Simulation summary

transition-state theory on optB88-vdW//r2SCAN+rVV10 gives the reaction [C2H3O2]* + TiCl4 → Cl* + [C2H3O2]TiCl3 at a full inhibitor layer of acetic acid (bound by AcOH + NH2* → C2H3O2* + NH3; 4.3 per nm²) on amorphous Si₃N₄, surface groups: 4.3 NH₂/nm² + 4.3 NH/nm² (1.16 nm² slab cell, gas phase at 10 Pa) (remark: not checked against measurements; its edge-sharing tetrahedra may be unusually reactive; one patch of a glass that a learned potential made; the slab has a lower form; with estimated vibrations) a common logarithm of the forward reaction rate coefficient (per second, from the adsorbed state) at 250 °C of -2.1.
transition-state theory on optB88-vdW//r2SCAN+rVV10 predicts that the reaction O-[C3H9Si]* + MoO2Cl2 → O-MoOCl2(O[C3H9Si])* at a full inhibitor layer of (dimethylamino)trimethylsilane (bound by SiMe3(NMe2) + H* → SiC3H9* + C2H7N; 2.7 per nm²) on a-Al₂O₃ with an OH site density of 7.2 sites/nm² (1.11 nm² slab cell, gas phase at 10 Pa) (remark: not checked against measurements; one patch of a glass that a learned potential made; the slab has a lower form; with estimated vibrations) has a common logarithm of the forward reaction rate coefficient (per second, from the adsorbed state) at 400 °C of 2.4.